- tetragonal Rh5CuAl4 [P4/mmm], neutral Rh antisite on the Al site (Rh_Al) (8-fold site), 40-atom supercell, referenced to the pure elements: r2SCAN meta-GGA formation energy 3.5 eV
- orthorhombic ordered Ta0.5Nb0.5FeB [Amm2], substitutional Ru on the Fe site (Ru_Fe) (next to 1 B, 4 Fe, 1 Nb and 4 Ta), 1 out of 10: HSE06 hybrid DFT substitution energy -0.7 eV